{"compound": "KBa4Sr3Bi3Te3", "space_group": "#146", "method": "r2SCAN+rVV10", "incompressibility [GPa]": 28}
{"compound": "YZrNi2", "space_group": "#38", "method": "DFT (PBEsol)", "incompressibility [GPa]": 108}
{"compound": "CmBO3", "space_group": "#167", "method": "DFT (r2SCAN)", "incompressibility [GPa]": 135}
{"compound": "MgGe30TcTe32", "space_group": "#8", "method": "r2SCAN+rVV10", "incompressibility [GPa]": 40}